DFT results

r2SCAN run on a-InGaZnO4, Ga atom (bonded to 4 O; 2.24 Å from the defect) at an O vacancy holding one H (charge +1; as H on metal; the missing O was bonded to 2 Ga and 1 Zn; nearest metals Zn at 2.2 Å, Ga at 2.2 Å, Ga at 2.4 Å, Zn at 2.8 Å and Ga at 3.2 Å) (remark: not checked against measurements; a learned potential made the glass; without the cell's charged background, about 0.2 eV higher per unit of positive charge; with the core hole its sign may differ) finished: initial-state Ga 1s core-level shift (CLS) from the mean Ga binding energy in the defect-free film = 0.41 eV, Ga 1s binding energy shift in the initial-state approximation, relative to the same atom without the defect = 0.52 eV